DFT results

compound	symmetry	system	method	remark	IP [eV]
ordered SnS0.5Se1.5	No. 6	2D form, 1 layer	PBE0@PBE	doubtful	6.97
InAs	-	slab cut parallel to the (110) plane, about 11 Å thick, with Sb for the outermost As	DFT-PBEsol	-	4.49